DFT results

formula; symmetry; functional; result
Fe14ZnSi; P4/mmm; DFT-r2SCAN; "average partial charge on iron by Bader partitioning 0.03 e; average partial charge on zinc by Bader partitioning -0.09 e; average partial charge on silicon by Bader partitioning -0.36 e"
Yb4Mg3H14; P-62m; DFT-r2SCAN; "average partial charge on ytterbium by Bader partitioning 1.49 e; average partial charge on magnesium by Bader partitioning 1.67 e; average partial charge on hydrogen by Bader partitioning -0.78 e"
KNaTlI3; P21/m; r²SCAN+rVV10; "average partial charge on potassium by Bader partitioning 0.85 e; average partial charge on sodium by Bader partitioning 0.85 e; average partial charge on thallium by Bader partitioning 0.54 e; average partial charge on iodine by Bader partitioning -0.75 e"
ScMgPd; P-62m; DFT-r2SCAN; "average partial charge on scandium by Bader partitioning 1.52 e; average partial charge on magnesium by Bader partitioning 1.42 e; average partial charge on palladium by Bader partitioning -2.94 e"
ordered BiOI0.25Cl0.75; P4mm; r²SCAN+rVV10; "average partial charge on bismuth by Bader partitioning 1.90 e; average partial charge on oxygen by Bader partitioning -1.24 e; average partial charge on iodine by Bader partitioning -0.52 e; average partial charge on chlorine by Bader partitioning -0.71 e"
CoNiAs; P4/nmm; DFT-r2SCAN; "average partial charge on cobalt by Bader partitioning 0.36 e; average partial charge on nickel by Bader partitioning 0.05 e; average partial charge on arsenic by Bader partitioning -0.41 e"
CaPd14Bi; P4/mmm; DFT-r2SCAN; "average partial charge on calcium by Bader partitioning 1.32 e; average partial charge on palladium by Bader partitioning -0.14 e; average partial charge on bismuth by Bader partitioning 0.69 e"
Fe3Co7; C2/m; DFT-r2SCAN; "average partial charge on iron by Bader partitioning 0.26 e; average partial charge on cobalt by Bader partitioning -0.11 e"
TiNb3; P4/mmm; DFT-r2SCAN; "average partial charge on titanium by Bader partitioning 0.85 e; average partial charge on niobium by Bader partitioning -0.28 e"
Ba3Sc2(PO4)4; P21/c; DFT-r2SCAN; "average partial charge on barium by Bader partitioning 1.69 e; average partial charge on scandium by Bader partitioning 2.21 e; average partial charge on phosphorus by Bader partitioning 3.87 e; average partial charge on oxygen by Bader partitioning -1.56 e"
α-iron(III) fluoride; -; r²SCAN+U; "average partial charge on iron by Bader partitioning 2.18 e; average partial charge on fluorine by Bader partitioning -0.73 e"
Heusler ScCu2In; -; DFT-r2SCAN; "average partial charge on scandium by Bader partitioning 1.51 e; average partial charge on copper by Bader partitioning -0.66 e; average partial charge on indium by Bader partitioning -0.18 e"
Au4In; Imma; DFT-r2SCAN; "average partial charge on gold by Bader partitioning -0.24 e; average partial charge on indium by Bader partitioning 0.95 e"
BaTb2Te4; Pnma; r²SCAN+rVV10; "average partial charge on barium by Bader partitioning 1.42 e; average partial charge on terbium by Bader partitioning 1.78 e; average partial charge on tellurium by Bader partitioning -1.25 e"
LuTi2Ga4; I4/mmm; DFT-r2SCAN; "average partial charge on lutetium by Bader partitioning 1.54 e; average partial charge on titanium by Bader partitioning 1.05 e; average partial charge on gallium by Bader partitioning -0.91 e"
SrMn6O12; C2/m; r²SCAN+U; "average partial charge on strontium by Bader partitioning 1.72 e; average partial charge on manganese by Bader partitioning 1.96 e; average partial charge on oxygen by Bader partitioning -1.12 e"